trigonal CGeSi4 (P3m1) by DFT-HSE06 -> second-order elastic constant C44 69.69 GPa, Poisson's ratio (Hill) 0.223, Vickers hardness HV from an empirical formula 11.04 GPa, longitudinal wave velocity of the polycrystalline aggregate 8.039 km/s, vt (polycrystal) 4.798 km/s, Debye temperature (elastic) 612.8 K
tetragonal Zr4Ti (I4/m) by PET-OMat-S (machine-learned potential) -> second-order elastic constant C44 32.71 GPa, Poisson's ratio (Hill) 0.365, longitudinal wave velocity of the polycrystalline aggregate 4.362 km/s, vt (polycrystal) 2.011 km/s, Debye temperature (elastic) 240.5 K
MgCdZn3S5 (R3m) by MACE-MPA-0 (machine-learned potential) -> second-order elastic constant C44 20.58 GPa, Poisson's ratio (Hill) 0.326, longitudinal wave velocity of the polycrystalline aggregate 5.036 km/s, vt (polycrystal) 2.562 km/s, Debye temperature (elastic) 305.2 K
rhombohedral CaSrAsCl (R3m) by PET-OMat-S (machine-learned potential) -> second-order elastic constant C44 10.94 GPa, Poisson's ratio (Hill) 0.299, longitudinal wave velocity of the polycrystalline aggregate 3.744 km/s, vt (polycrystal) 2.004 km/s, Debye temperature (elastic) 215.2 K
half-Heusler IrTiSb (F-43m) by AM05 -> second-order elastic constant C44 75.07 GPa, Poisson's ratio (Hill) 0.324, longitudinal wave velocity of the polycrystalline aggregate 5.011 km/s, vt (polycrystal) 2.557 km/s, Debye temperature (elastic) 320.2 K
tetragonal lithium thioindate (LiInS2) (I4_1/amd) by SevenNet-l3i5 (machine-learned potential) -> second-order elastic constant C44 30.26 GPa, Poisson's ratio (Hill) 0.243, longitudinal wave velocity of the polycrystalline aggregate 4.676 km/s, vt (polycrystal) 2.726 km/s, Debye temperature (elastic) 335.2 K
rhombohedral BiLi2NaI6 (R3) by PET-OMat-S (machine-learned potential) -> second-order elastic constant C44 5.96 GPa, Poisson's ratio (Hill) 0.304, longitudinal wave velocity of the polycrystalline aggregate 2.265 km/s, vt (polycrystal) 1.202 km/s, Debye temperature (elastic) 120.2 K
trigonal Al6PAs2Sb3 (P3m1) by PET-MAD-S 1.6 (machine-learned potential) -> second-order elastic constant C44 30.51 GPa, Poisson's ratio (Hill) 0.265, Vickers hardness HV from an empirical formula 4.998 GPa, longitudinal wave velocity of the polycrystalline aggregate 5.210 km/s, vt (polycrystal) 2.946 km/s, Debye temperature (elastic) 330.6 K